{"compound": "triclinic Re2SSe2Te", "space_group": "#2", "method": "HISS", "calculated minimum vertical band gap [eV]": 1.812, "harmonic average of the effective mass of holes over crystal directions [mₑ]": 0.742}
{"compound": "monoclinic Mo2AsS2", "space_group": "#11", "method": "PBEsol", "bulk modulus K [GPa]": 117}
{"compound": "monoclinic Mg2SnZnO4", "space_group": "#6", "system": "neutral antisite Sn on the Mg sublattice (site 1 of 2), 32-atom cell", "method": "HSE06", "avg. 1NN radial relaxation around the defect (+ outward, − inward) [angstrom]": 0.233, "largest displacement magnitude among host-lattice atoms [angstrom]": 0.359}
{"compound": "monoclinic cobalt ditelluride (110)", "space_group": "#12", "system": "10.0 Å film", "method": "r²SCAN+rVV10", "mean density of states in a window of roughly ±0.2 eV centred on E_F [states/eV per atom]": 0.543}
{"compound": "monoclinic ScCu5Ga7", "space_group": "#5", "system": "neutral interstitial C, 26-atom cell", "method": "HSE12", "mean density of states in a window of roughly ±0.4 eV centred on E_F [states/eV per atom]": 0.201}
{"compound": "orthorhombic WSTe", "space_group": "#51", "system": "2D form, 1 layer", "method": "r2SCAN", "electron affinity [eV]": 3.66}
{"compound": "monoclinic La2CuSi2", "space_group": "#12", "method": "r2SCAN", "mean density of states in a window of roughly ±0.2 eV centred on E_F [states/eV per atom]": 0.587}
{"compound": "monoclinic RbAgO2 (100)", "space_group": "#15", "system": "13.1 Å film", "method": "HSE06", "VBM depth below vacuum [eV]": 5.20}
{"compound": "orthorhombic ZrWGe", "space_group": "#62", "system": "neutral Ge-site vacancy, 24-atom cell", "method": "LDA", "mean density of states in a window of roughly ±0.4 eV centred on E_F [states/eV per atom]": 0.491}
{"compound": "Zr6VGa2", "system": "(10-10)-oriented film, about 13 Å thick (on the ordered crystal's own axes), with In for the outermost Ga", "method": "optPBE-vdW", "mean density of states in a window of roughly ±0.2 eV centred on E_F [states/eV per atom]": 1.204}
{"compound": "Co2VSiGe", "space_group": "Cmcm", "method": "PBEsol", "total magnetic moment per atom [Bohr magnetons per atom]": 0.08}
{"compound": "CuFeSb", "system": "(11-20)-oriented film, about 8 Å thick, with Ag for the outermost Cu", "method": "PBEsol", "mean nearest-neighbour distance [angstrom]": 2.510, "thickness t measured between outermost atomic centres [angstrom]": 7.287, "distance from a substituent to the closest unsubstituted atom of the slab [angstrom]": 2.640}
{"compound": "AgSnBi", "space_group": "R-3m", "system": "(11-20) surface, 6.7 Å film", "method": "r2SCAN", "surface formation energy [J/m²]": 0.47}
{"compound": "H4NI phase III", "system": "2D form, 2 layers", "method": "BEEF-vdW", "effective mass of electrons [mₑ]": 0.43}
{"compound": "muriate of potash", "method": "r2SCAN", "length of lattice vector a [angstrom]": 6.293, "D_calc [g/cm^3]": 1.986, "mean nearest-neighbour distance [angstrom]": 3.147, "average nearest-neighbor distance around Cl (CN = 6) [angstrom]": 3.147, "measured": "a = 6.23 Å (rock-salt, extrapolated to 0 K), density 1.98 g/cm³ (sylvine)"}
{"compound": "cubic Cs2MnBr6", "space_group": "#225", "method": "PET-OMat-S (machine-learned potential)", "arithmetic mean of the Voigt and Reuss shear moduli [GPa]": 3.53, "VRH Young's modulus [GPa]": 9.12, "elastic modulus C11 [GPa]": 11.04, "elastic modulus C12 [GPa]": 5.50, "elastic modulus C44 [GPa]": 4.14, "ν_H": 0.293}
{"compound": "orthorhombic Sn3Ge3Si4", "space_group": "#44", "method": "HSE06", "calculated E_gap [eV]": 0.48}
{"compound": "FeCuSbAsO6", "space_group": "R3", "method": "CHGNet 0.3.0 (machine-learned potential)", "bulk modulus K [GPa]": 113}
{"compound": "trigonal Nb3MoCo8", "space_group": "#156", "method": "r2SCAN", "mean density of states in a window of roughly ±0.4 eV centred on E_F [states/eV per atom]": 1.109, "electron spin polarization in an energy window around E_F [%]": -26.87, "largest atomic spin magnetic moment [μ_B]": 1.822}
{"compound": "cubic Nb6MnAl", "space_group": "#200", "system": "neutral antisite Al on the Nb sublattice, 32-atom cell", "method": "r2SCAN", "mean density of states in a window of roughly ±0.4 eV centred on E_F [states/eV per atom]": 0.780, "electron spin polarization in an energy window around E_F [%]": 1.76, "total spin moment m_s of the cell [μ_B]": 3.869}
{"compound": "Y4PdCu2Zn", "system": "(11-20)-oriented film, about 7 Å thick ({110} on the underlying cubic axes)", "method": "MS-PBEl", "mean density of states in a window of roughly ±0.2 eV centred on E_F [states/eV per atom]": 0.848}
{"compound": "hexagonal Nb4GeC2Sb (11-20)", "space_group": "#187", "system": "8.2 Å film", "method": "HSE06", "calculated E_gap [eV]": 0.00}
{"compound": "SrB2C2", "space_group": "I4/mcm", "system": "(100) surface, 10.8 Å film", "method": "HISS", "VBM depth below vacuum [eV]": 4.98}
{"compound": "orthorhombic MgCdCu2O4", "space_group": "#65", "method": "r2SCAN", "atomic volume [Å3/atom]": 10.2}